Calculated properties

perovskite cadmium hafnate was studied in r2SCAN meta-GGA, where its formation energy from the elements equals -2.8 eV/atom.
Within HSE06 with spin-orbit coupling, Cu2HgSiTe3S (Cm) is found to have a theoretical band-gap energy of 0.7 eV.
Sc2OsZn (Fm-3m) was studied in r2SCAN+rVV10, where its magnetic moment per atom equals 0.0 μB per atom.
Within r2SCAN meta-GGA, the (001) Hf2Ni2Pd surface (P4/mbm) (remark: on the Hf side of (001), next to Hf) is found to have a final-state energy for H2O dissociation onto adjacent sites (r2SCAN) of -3.43 eV.
Within r2SCAN meta-GGA, Li2Sc3Pt3 (P63/mcm) is found to have a V/N of 18 Å3/atom.
Within r2SCAN meta-GGA, ZrOsAs (F-43m) is found to have a formation energy from the elements of -0.4 eV/atom.
C4S2F12 (P21/c) was studied in r2SCAN+rVV10, where its magnetic moment per atom equals 0.0 μB per atom.
Within HSE06 with spin-orbit coupling, Tl2Pd3S4 (Fmmm) is found to have a minimum direct gap minus fundamental gap from HSE06 with spin-orbit coupling of 0.30 eV and a HSE06 band gap reduction due to spin-orbit coupling of 0.07 eV.